Calculations on the (110) face of intermetallic MgRuNiAl (F-43m) (thickness t = 12.6 Å) with HSE06 (remark: doubtful) yield a density of states within about 0.2 eV of the Fermi level of 0.373 states/eV per atom.
Calculations on the Nb_Te defect in TeO3 (P6_322) (substituted fraction x = 1/12) with r2SCAN+D3(BJ)-ATM yield a net spin moment of the cell of 1 μB and a largest spin moment on one atom of 0.098 μB.